HSE06 gives F on O's site next to N on O's site in InGaZnO4 in P2/m (Ga and Zn ordered in rows, charge +1, spin 1/2, on the O site with 2 Ga and 2 Zn at a mean 2.03 Å and the O site with 3 In and 1 Zn at a mean 2.12 Å, about Cs symmetry, nucleus: In with 5 O at 2.10 to 2.20 Å and 1 F at 2.30 Å, 3.3 Å from the atom with the most spin) (remark: the isotropic part lacks core polarization) an A(¹¹⁵In) principal value (smallest in magnitude) of -26.1 MHz, a principal ¹¹⁵In hyperfine coupling constant of intermediate magnitude of -26.9 MHz and a ¹¹⁵In HFC tensor principal value of greatest magnitude of -27.6 MHz.
HSE06 gives substitutional ruthenium on the indium site (Ru<sub>In</sub>) in bixbyite In<sub>2</sub>O<sub>3</sub> (charge +2, spin 3/2, on the In site with 6 O at a mean 2.18 Å, about S6 symmetry, nucleus: In with 6 O at 2.17 to 2.23 Å, 5.08 Å from the atom with the most spin, mean of 6 alike) (remark: the isotropic part lacks core polarization) an A(¹¹⁵In) principal value (smallest in magnitude) of -1.44 MHz, a principal ¹¹⁵In hyperfine coupling constant of intermediate magnitude of -1.69 MHz and a ¹¹⁵In HFC tensor principal value of greatest magnitude of -1.81 MHz.
HSE06 predicts that a vacancy of In next to a vacancy of P in zinc-blende InP in F-43m (charge +1, spin 1/2, about Cs symmetry, nucleus: In with 4 P at 2.53 to 2.58 Å, 2.55 Å from the atom with the most spin, mean of 2 alike) (remark: the isotropic part lacks core polarization) has an A(¹¹⁵In) principal value (smallest in magnitude) of -103 MHz, a principal ¹¹⁵In hyperfine coupling constant of intermediate magnitude of -113 MHz and a ¹¹⁵In HFC tensor principal value of greatest magnitude of -118 MHz.